DFT results

r²SCAN+rVV10 with HSE06 band edges gives MoSi2N4 on HfSe3 (remark: this method failed a lab check: barrier for holes) a valence band offset of HfSe$_3$ with respect to MoSi$_2$N$_4$ of 0.311 eV.
r²SCAN+rVV10 with HSE06 band edges gives PbBi2Te4 on PtSTe (remark: unreliable, as it has next to no gap; this method failed a lab check: barrier for holes) a valence band offset of PtSTe with respect to PbBi$_2$Te$_4$ of 0.522 eV.
r²SCAN+rVV10 with HSE06 band edges predicts that MoSi2N4 on WSTe (remark: this method failed a lab check: barrier for holes) has a valence band offset of WSTe with respect to MoSi$_2$N$_4$ of 1.425 eV.
r²SCAN+rVV10 with HSE06 band edges predicts that HfSSe on WTe2 (remark: unreliable, as it has next to no gap; this method failed a lab check: barrier for holes) has a valence band offset of WTe$_2$ with respect to HfSSe of 1.372 eV.
r²SCAN+rVV10 with HSE06 band edges gives ZrSe2 on HfSeS (remark: this method failed a lab check: barrier for holes) a valence band offset of HfSeS with respect to ZrSe$_2$ of -0.157 eV.
r²SCAN+rVV10 with HSE06 band edges gives a bilayer with PtTe$_2$ on top of MoSeTe (remark: this method failed a lab check: barrier for holes) a valence band offset of MoSeTe with respect to PtTe$_2$ of -0.534 eV.
r²SCAN+rVV10 with HSE06 band edges predicts that a bilayer with PtSeTe on top of PdSe$_2$ (remark: this method failed a lab check: barrier for holes) has a valence band offset of PdSe$_2$ with respect to PtSeTe of -1.029 eV.
r²SCAN+rVV10 with HSE06 band edges gives GaSe on GaS (remark: this method failed a lab check: barrier for holes) a valence band offset of GaS with respect to GaSe of -0.497 eV.
r²SCAN+rVV10 with HSE06 band edges predicts that GeI2 on HfS3 (remark: this method failed a lab check: barrier for holes) has a valence band offset of HfS$_3$ with respect to GeI$_2$ of -0.307 eV.
r²SCAN+rVV10 with HSE06 band edges gives a bilayer with ZrSe$_2$ on top of Mo$_x$W$_{1-x}$Te$_2$ (x = 0.25) (remark: unreliable, as it has next to no gap; this method failed a lab check: barrier for holes) a valence band offset of Mo$_{0.25}$W$_{0.75}$Te$_2$ with respect to ZrSe$_2$ of 1.007 eV.